DFT results

formula & case & method & calculated lowest direct band-gap energy E_dir [eV] \\
\hline
alpha-Bi2SeO5 & +1.8% shear strain between [001] and [100] & DD-RSH-CAM & 4.971 \\